Computed values

| formula | symmetry | theory | average interband dielectric loss factor ε″ over the 800–2500 nm band |
|---|---|---|---|
| orthorhombic Pd3Au3Al | No. 65 | r2SCAN meta-GGA | 31 |